First-principles data

SrAl2S2Se2 in Cccm; DFT-PBEsol; mean electron effective mass 0.25 m_e